Calculations on Ti$_{2}$N$_{2}$ClBr (Pmm2, #25) with PBE+D3(BJ) (remark: doubtful) yield a m$_{h}$* (harmonic average over directions) of 0.296 m₀.